Compound & Space group & Case & Method & Remark & Ionization energy [eV] & observed \\
\hline
wurtzite MgO & P63mc & (10-10) surface, 8.6 Å film & PBEsol & - & 5.5 & MgO (Fm-3m): ionisation energy 9.1 eV (UPS) \\
wurtzite cadmium oxide(10-10) & - & 15.5 Å thick & HSE06 & - & 6.3 & - \\
MgS$_2$(11-20) & No. 166 & 21.9 Å thick & PBE & - & 5.1 & - \\
CSi$_3$(11-20) & No. 156 & 6.7 Å thick & PBE & - & 4.6 & - \\
ordered Hg$_{0.5}$Cd$_{0.5}$Se(11-20) & No. 156 & 8.8 Å thick & PBE+D4 & - & 5.6 & - \\
InAlGaAs3 & C2221 & (110) surface, 5.5 Å film & PBEsol & - & 4.2 & - \\
ZnCdSrAs$_2$(11-20) & No. 156 & 6.5 Å thick & HSE06@PBE & - & 4.3 & - \\
SnSSe & No. 156 & two-dimensional crystal, number of layers: 2 & PBE0@PBE & - & 6.8 & - \\
ordered Sn$_{0.5}$Si$_{0.5}$O$_2$(100) & No. 31 & 5.9 Å thick & TPSS & - & 7.6 & - \\
InGaAlN3 & P3m1 & (11-20) surface, 4.9 Å film & vdW-DF2 & - & 5.4 & - \\
θ-alumina(001) & - & 16.3 Å thick & PBEsol & - & 6.7 & - \\
AgKTe(100) & No. 129 & 14.2 Å thick & r²SCAN+D4 & - & 3.7 & - \\
MgGeP$_2$ (magnesium germanium phosphide) & No. 33 & (010) surface, 4.1 Å thick & PBE & - & 5.7 & - \\
NaBiCl$_4$ (sodium tetrachlorobismuthate) & No. 12 & two-dimensional crystal, number of layers: 2 & HSEsol & - & 8.3 & - \\
ScAlO3 perovskite & Pnma & (001) surface, 7.5 Å film & PBE & - & 6.5 & - \\
3R-MoSSe & No. 160 & two-dimensional crystal, number of layers: 2 & HSE06@PBE & doubtful & 4.6 & - \\
ordered Ge$_{0.25}$Si$_{0.75}$(11-20) & No. 160 & 5.8 Å layer with hydrogen surface passivation & AM05 & - & 4.7 & - \\
ordered Ba$_{0.2}$Sr$_{0.8}$O(010) & No. 71 & 7.8 Å thick & PBE & - & 3.3 & - \\
SbPO$_4$ (antimony phosphate) & - & two-dimensional crystal & HSE06@PBE & - & 7.7 & - \\
Mg2H2O3 & P-3m1 & sheet, 3 layers & PBE0@PBE & - & 5.5 & - \\
Al$_2$InP$_2$As(010) & No. 44 & 12.0 Å thick & PBEsol & - & 5.2 & - \\
BiSbSeTe2 & - & sheet & PBEsol & - & 5.1 & - \\
HfGeO4 & I41/a & (001) surface, 10.5 Å film & r²SCAN & - & 7.9 & - \\
CrLiPBr(11-20) & No. 156 & 5.3 Å thick & PBEsol & - & 4.7 & - \\
ZrMo$_2$O$_8$ (zirconium molybdate) & - & two-dimensional crystal & PBE & - & 8.8 & - \\
ordered Mg$_{0.5}$Cd$_{0.5}$Te(110) & No. 122 & 9.1 Å thick & PBE0@PBE & - & 6.4 & - \\
Cd$_3$SSe$_2$(100) & No. 119 & 8.6 Å thick & revPBE & - & 5.7 & - \\
CsCl-type cesium iodide(110) & - & 13.2 Å thick & HSE06@PBE & - & 5.6 & CsI (Pm-3m): ionisation energy 6.45 eV (photoelectric threshold) \\
In5GaAs6 & Cm & (010) surface, 6.5 Å film & r²SCAN & - & 5.1 & - \\
ordered Ge$_{0.5}$Sn$_{0.5}$O$_2$(001) & No. 14 & 7.7 Å thick & HSE06@PBE & - & 8.6 & - \\
ordered Cd$_{0.5}$Zn$_{0.5}$Te(11-20) & No. 156 & 8.8 Å thick & LDA & - & 5.6 & - \\
Ni$_2$O$_3$ (nickel(III) oxide) & No. 167 & (0001) surface, 4.4 Å thick & PBE & - & 5.4 & - \\